Computed values

Crystal & Space group & Case & Functional & Remark & top zone-centre optical mode [1/cm] \\
\hline
K4H3F & #139 & under 1.5 GPa & DFT-PBEsol & without LO-TO splitting & 686 \\